{"formula": "CsCo2F7", "sg": "I4/mcm, #140", "xc": "r2SCAN+U", "V/N [Å3/atom]": 15}
{"formula": "NaRh2As2", "sg": "I4/mmm, #139", "xc": "r2SCAN+rVV10", "ρ [g/cm^3]": 6.71, "atomisation energy per atom [eV atom⁻¹]": 4.37, "DOS at E_F [per eV per atom]": 0.298}
{"formula": "Ba3CrO5", "sg": "I4/mcm, #140", "xc": "r2SCAN+U", "ΔE_f [eV atom⁻¹]": -2.8}
{"formula": "hexagonal lithium tetrahydridoborate", "xc": "GGA-PBE", "magnetic moment [μB per atom]": 0.0}
{"formula": "VO (vanadium(II) oxide)", "sg": "P-3m1, #164", "xc": "r2SCAN+U", "ρ [g/cm^3]": 5.49, "observed": "VO (cubic, defect NaCl type, Fm-3m): density = 5.76 g/cm³"}
{"formula": "BiCl3 (bismuth(III) chloride)", "sg": "P21/c, #14", "xc": "HSE", "theoretical E_g (direct) [eV]": 4.18}
{"formula": "Cs2NaAu3Bi2", "sg": "R3m, #160", "xc": "r2SCAN+rVV10", "theoretical E_g (direct) [eV]": 1.20}
{"formula": "CsAuBrCl2", "sg": "I4/mmm, #139", "xc": "r2SCAN+rVV10", "theoretical electronic band gap [eV]": 0.6}